Calculated properties

## RhF6* → RhF5* + F* (MnP-type RhSi(011), b < a < c, Si-terminated, precovered with 12.6 Si nm⁻²), supercell area of 1.58 nm²
optB88-vdW//rev-vdW-DF2 results
remark: the same calculation in rev-vdW-DF2 missed its lab check on clean surfaces' barriers; the surface itself rearranges; the layer rearranges into a higher form than its reference, and a lower one may exist; the search may have missed a lower arrangement of the layer; no saddle was found on the path; the clean surface's value is doubtful; further bonds break past the saddle
ΔE_max of the proposed path (covered − clean surface, gas-phase reference): -1.74 eV

## bare Rh(111), C atom (in C8H13Pt; bonded to 3 H and Pt; C-Pt 2.02 Å) of the adsorbed product of the step Pt(MeCp)Me3 → Pt(MeCp)Me2* + Me*, coverage 1.01 per nm²
r2SCAN ΔSCF on r2SCAN+rVV10 geometries results
remark: not checked against measurements; the product may have lower forms
C 1s XPS chemical shift vs. C bonded to 3 H and Pt in gas-phase (MeCp)PtMe3 (adsorbate-free surface work function added): -0.81 eV
initial-state part of the C 1s shift (relative to C bonded to 3 H and Pt in gaseous Pt(MeCp)Me3, after adding the adsorbate-free surface's work function): 1.69 eV
final-state (screening) part of the C 1s shift (relative to C bonded to 3 H and Pt in gaseous Pt(MeCp)Me3, after adding the adsorbate-free surface's work function): -2.50 eV

## p(2×2)-O/Pt(111) (0.25 ML, fcc hollow), C atom (in C9H15Pt; bonded to 2 H and C, and to Pt of the surface) of the adsorbed product of the step Pt(MeCp)Me3 → C9H15Pt* + H* (Pt(MeCp)Me3 dissociates at a C-H bond of the ring's methyl), adsorbed at an areal density of 0.94/nm²
r2SCAN ΔSCF on r2SCAN+rVV10 geometries results
remark: its lab check passed, but had no case like this; the program warned about the relaxation's electronic state; the product may have lower forms
C 1s BE (vs. EF, one-point calibration to experiment): 283.58 eV

## isolated In adatom on a 1T-PtSe2 monolayer
transition-state theory on r2SCAN+rVV10 results
remark: this method missed its lab check on barriers; may depend on the cell and k-mesh; only a scale, as the barrier is under 3 kT
adatom hop rate per path along the easy diffusion direction at 400 °C: 9.4e+10 s⁻¹

## •Si≡O3 defect near the interface of SiO2 on Si-strained Si0.75Ge0.25(110), 4.3 Å into the amorphous SiO2 from interface 2, total charge 0, reaction: Si-H + H2O → Si-OH + H2
HISS + transition-state theory with a kT/h prefactor results
remark: one path at one site in one model; may include a change elsewhere in the stack; not checked against measurements
log10(k_forward [s⁻¹]), ZPE included, at 125 °C: 2.2
log10(k_forward [s⁻¹]), ZPE included, at 400 °C: 6.8
log10 of the ZPE-corrected reverse rate constant in s⁻¹ at 125 °C: -16.5
log10 of the ZPE-corrected reverse rate constant in s⁻¹ at 400 °C: -4.3

## Ta/Cu(110) (single adatom, 3% biaxial compression)
transition-state theory on r2SCAN+rVV10 results
remark: not checked against measurements; the adatom is metastable, as it's lower once it enters or rearranges the surface; the adatom is partly embedded, or the surface buckles under it; the prefactor is assumed, and may be tenfold off
single-path rate of place exchange between adatom and surface atom at 25 °C: 6.3e+09 s⁻¹
single-path rate of place exchange between adatom and surface atom at 100 °C: 2.4e+10 s⁻¹
single-path rate of place exchange between adatom and surface atom at 250 °C: 1.1e+11 s⁻¹

## titanium nitride TiN (Fm-3m), indium on the nitrogen site (In_N)
PBEsol on r2SCAN geometries results
remark: not checked against measurements
heat of solution of indium (references: bulk In, N2): 11.10 eV

## amorphous In-Zn oxide (In:Zn = 2:1), In atom (with a share of the trapped electrons; neighbours O at 2.02, 2.06, 2.13 and 2.14 Å; nearest metal In at 3.05 Å; 3.73 Å from the defect) at an O vacancy (charge 0; the missing O was bonded to 3 In and 1 Zn; nearest metals In at 1.6 Å, Zn at 1.8 Å, In at 2.0 Å, In at 2.9 Å and In at 3.7 Å)
HSE06 on r2SCAN geometries results
remark: such values missed their lab check, which had only other elements; a learned potential made the glass; includes a lasting rearrangement of the glass
¹¹⁵In C_Q: -305 MHz
asymmetry parameter of the nuclear quadrupole interaction: 0.79